With PET-MAD-S 1.6 (machine-learned potential), we obtain for AuCu6Si in #187 a lowest optical phonon at the zone centre (negative if imaginary) of 70.99 cm⁻¹.
With r2SCAN+D3(BJ), we obtain for Bi4SSeTe4 in #6 a lowest optical phonon at the zone centre (negative if imaginary) of 34.64 cm⁻¹.